Calculated properties

* interstitial H at the coincidence interface of tetragonal MoSi2(110) with β-Si3N4(0001), most stable site, one solute atom per 0.53 nm², matched at 3:1 surface cells, rotated by 29.9°, Si3N4 strained by 3.1% and 2.8%: r²SCAN (remark: an idealized interface, with no sites tried inside the Si3N4) closest H-N separation at the solute atom 1.02 Å, Bader charge of the H solute 0.38 e, Voronoi atomic volume of segregated H 13.7 Å3